At the MACE-MPA-0 (machine-learned potential) level, Ga₅AsSb₄ [I-4m2, tetragonal] (ε_biax = -1% in the (110) plane) shows an energy relative to the unstrained cell of 1.202 meV/atom and a mean in-plane stress, positive in tension of -0.678 GPa.
At the PET-OMAD-S+D3(BJ) (machine-learned potential) level, Pb₂HfTiO₆ [I4mm, tetragonal] (ε_biax = -1% in the (100) plane) shows an energy relative to the unstrained cell of 2.113 meV/atom and a mean in-plane stress, positive in tension of -2.644 GPa.